crystal & system & functional & remark & Ru 3d5/2 core-electron binding energy (CEBE) from E$_{F}$ on a scale anchored to one measured line [eV] & Ru 3d5/2 binding energy shift relative to the substrate peak [eV] & initial-state part of BE(Ru 3d5/2) − BE(substrate Ru 3d5/2) [eV] & final-state (screening) contribution to the Ru 3d5/2 binding energy shift from the substrate line [eV] \\
\hline
O(2×2)/Ru(0001) surface with hcp-site O at 1/4 ML coverage & surface Ru atom (bonded to O and 9 Ru, and to Hf of the adsorbate; 1.3 Å below the adsorbate-free surface's top heavy atom) beside intact adsorbed Hf(OMe)4, coverage 0.99 per nm² & r²SCAN ΔSCF on r²SCAN+rVV10 geometries & its lab check passed, but had no case like this & 279.79 & -0.20 & -0.22 & 0.02 \\